DFT results

WZn2CaN4 (Pmn2_1)
functional: DFT (r2SCAN)
electron mass (along a): 0.63 m_e
electron mass (along b): 1.0 m_e
electron mass (along c): 1.1 m_e

MnNaSb (P4/nmm)
functional: DFT (r2SCAN)
electron mass (in the ab plane): 1.1 m_e
electron mass (along c): 1.2 m_e

KAgS2O8 (P-1)
functional: DFT (r2SCAN)
electron mass (at 29° from [1−11]): 5.2 m_e
electron mass (at 16° from [11−1]): 18 m_e
electron mass (at 24° from [1−1−1]): 39 m_e

C4H2OS4 (P2_1/c)
functional: r²SCAN+rVV10
electron mass (along b): 4.5 m_e
electron mass (at 12° from the normal to the ab plane): 7.7 m_e
electron mass (at 12° from a): 19 m_e

Tl2SiSe3 (P-1)
functional: r²SCAN+rVV10
electron mass (at 13° from [10−1]): 0.26 m_e
electron mass (at 6° from [111]): 0.64 m_e
electron mass (at 11° from b): 0.92 m_e

Ra2CmF8 (C2/m)
functional: DFT (r2SCAN)
electron mass (along b): 3.6 m_e
electron mass (along c): 5.7 m_e

ScK2HCl6 (C2/m)
functional: r²SCAN+rVV10
electron mass (at 4° from c): 3.8 m_e
electron mass (along b): 20 m_e
electron mass (at 4° from the normal to the bc plane): 36 m_e

IrSr3NaO6 (R-3c)
functional: DFT (r2SCAN)
electron mass (in the ab plane): 3.2 m_e
electron mass (along c): 4.6 m_e

CsFeMo2O8 (P-3m1)
functional: r²SCAN+U
electron mass (in the ab plane): 2.2 m_e

ScAgSeS (Cm)
functional: DFT (r2SCAN)
electron mass (at 16° from [10−1]): 0.43 m_e
electron mass (along b): 0.44 m_e
electron mass (at 15° from [101]): 1.8 m_e

MoCrBiNaO8 (I-4)
functional: DFT (r2SCAN)
electron mass (in the ab plane): 1.1 m_e

Cs3BAs2 (C2/c)
functional: r²SCAN+rVV10
electron mass (at 13° from [10−1]): 0.44 m_e
electron mass (at 13° from [101]): 0.64 m_e
electron mass (along b): 1.2 m_e

CrCdCsCl6 (P312)
functional: r²SCAN+U+rVV10
electron mass (in the ab plane): 39 m_e
electron mass (along c): 35 m_e

CH5BN2S (Pnma)
functional: r²SCAN+rVV10
electron mass (along a): 0.59 m_e
electron mass (along c): 0.81 m_e
electron mass (along b): 1.2 m_e

ThCdCs2O4 (P2/m)
functional: DFT (r2SCAN)
electron mass (along b): 0.34 m_e
electron mass (at 12° from the normal to the bc plane): 0.38 m_e
electron mass (at 12° from c): 0.42 m_e

Pr2Fe2O3Se2 (I4/mmm)
functional: DFT (r2SCAN)
electron mass (in the ab plane): 21 m_e